{"compound": "N on O's site in amorphous Ga-Zn oxide (Ga:Zn = 1:5)", "system": "at an O site originally bonded to Zn at 1.90 Å, Zn at 1.95 Å, Zn at 1.99 Å, Zn at 2.06 Å", "method": "DD-PBE0", "remark": "a learned potential made the glass; not checked against measurements, and a related check on crystals missed; a single hole may be bound too weakly; one site in one model", "trap depth Ec − Et (+1/0) [eV]": 1.94, "trap depth Ec − Et (0/-1) [eV]": 1.50, "trap level Et − Ev (+1/0) [eV]": 1.65, "trap level Et − Ev (0/-1) [eV]": 2.09}
{"compound": "hole-induced peroxide defect (self-trapped holes, net charge +2) in amorphous In-Ga-Zn oxide of atomic ratio In:Ga:Zn = 1:2:1", "system": "average for sites at the top of the valence band", "method": "HISS", "remark": "a learned potential made the glass; not checked against measurements, and a related check on crystals missed", "trap depth Ec − Et (+2/0) [eV]": 2.30, "trap level Et − Ev (+2/0) [eV]": 1.37}
{"compound": "interstitial O2 in low-density a-InGaZnO4 (5.24 g/cm³)", "system": "site beside a cavity, triplet O2 when q = 0, no metal–O bond at either end", "method": "r2SCAN", "remark": "a learned potential made the glass; not checked against measurements, and a related check on crystals missed; one site in one model", "trap depth Ec − Et (0/-2) [eV]": 0.10, "trap depth Ec − Et (0/-1) [eV]": 0.15, "trap depth Ec − Et (-1/-2) [eV]": 0.05}
{"compound": "interstitial O2 in a-InGaZnO with In:Ga:Zn = 3:2:1", "system": "site: beside a void, species at charge 0: triplet O2, metal bonds: Zn at 2.36 Å for one O, none for the other O", "method": "HISS", "remark": "a learned potential made the glass; not checked against measurements, and a related check on crystals missed; one site in one model", "trap depth Ec − Et (0/-2) [eV]": 1.05, "trap depth Ec − Et (0/-1) [eV]": 1.13, "trap depth Ec − Et (-1/-2) [eV]": 0.96}